{"compound": "Zr₂FeIn intermetallic", "system": "slab model of the (110) surface, with a thickness of about 9 Å, orientation given in the ordered crystal's own axes", "method": "r²SCAN", "net spin moment [μ_B/atom]": 0.1}
{"compound": "KMnF3", "space_group": "P21/m", "system": "(001) surface, 8.8 Å film", "method": "PBEsol", "remark": "not the ground state", "net spin moment [μ_B/atom]": 1.0}